Computed values

## freestanding ZrO2 membrane with (-111) faces and 6 cation layers, derived from the monoclinic P21/c polymorph, unpassivated, 44 Å² cell containing 2 Nd_Zr and 1 oxygen vacancy, dopants in the first cation layer at the surface
r2SCAN+rVV10 results
remark: not checked against measurements
solution energy (taking up hexagonal Nd2O3 and giving off monoclinic ZrO2): -0.428 eV per Nd
change on doping in the vacuum-level step (face near the dopants minus far face): -1.29 eV

## NiCl2·CH3C(O)OH reactant complex preceding gas-phase protolysis to Ni(CH3C(O)O)Cl + HCl, in the S = 1 spin state
ωB97X-D3(BJ) results
entropy at 298 K and 1 bar relative to the separated reactants: -135.0 J/(mol K)
total Hirshfeld charge on the first reactant's atoms: -0.17 e
net spin population on the first reactant's atoms: 1.94

## P_Si substitutional defect at the (101) twin boundary of MnP-type NiSi, segregant areal density 0.99 nm^-2
RPBE results
remark: not checked against measurements; a lower structure may exist
segregation energy from the same sort of site in bulk NiSi (negative if bound) (most stable site): -0.19 eV

## CH2 on PF3-precovered Rh(111) (3.0 PF3/nm²), surface cell area 1.01 nm²
RPBE//rev-vdW-DF2 results
remark: the same calculation in rev-vdW-DF2 missed its lab check on clean surfaces
formation energy (against CH4(g) and H2(g)): 1.28 eV
change in adsorption energy from the clean surface (positive if weaker): 0.09 eV

## O vacancy with 2 H atoms added near the interface between Al2O3 and Al0.25Ga0.75N(0001), a-Al2O3/Al0.25Ga0.75N(0001) Ga-face, interface 1, 0.8 Å into the a-Al2O3
HSE06 hybrid DFT results
remark: one site in one model; this method missed its lab check
transition level above valence band of Al0.25Ga0.75N (+2/0): 2.47 eV

## bare W(110), band of the Mo-O stretch of O bonded to Mo and W (mixed with the W-O stretch of O bonded to Mo and W; one mode per cell) at the reacting site before the step MoO2Cl* → MoO2* + Cl* (earlier: MoO2Cl2 dissociates at its bond to Cl), 1.1 nm² cell
r2SCAN+rVV10 results
remark: not checked against measurements; other bonds also changed, which the equation doesn't show
infrared intensity (per cell, field normal to the surface): 3.9 km/mol

## a single Zr adatom at a close-packed step of Mo(110)
DFT (PBEsol) results
remark: the same calculation in r2SCAN+rVV10 missed its lab check on metal adatoms
adsorption energy at the step's foot, from the free atom (negative if bound): -7.680 eV

## Si substituting for Ru in a Ru(0001)/a-Al2O3/Ru(0001) stack, at interface 1, in the electrode monolayer next to the oxide, with 1 O–defect and 9 Ru–defect bonds, 10.5×10¹³ cm⁻²
HSE06 hybrid DFT results
remark: one site in one model; run without spin; a hybrid's energy for a metal is a doubtful reference; not checked against measurements
formation energy at the electrode's Fermi level (against Si and hcp Ru): -2.02 eV